Computed values

| Crystal | Case | Method | Remark | Infrared intensity per cell for polarization perpendicular to the surface [km/mol] |
|---|---|---|---|---|
| α-cristobalite SiO2(101) with 4.9 single silanols per nm² | band of the O-H stretch of weakly hydrogen-bonded OH bonded to Si (the higher in wavenumber of 2 such; 3 modes per cell) at the reacting site before the step O-H* + HfCp2Cl2 → O-Hf(C5H5)2Cl* + HCl, 1.6 nm² cell | rev-vdW-DF2 | not checked against measurements | 6.8 |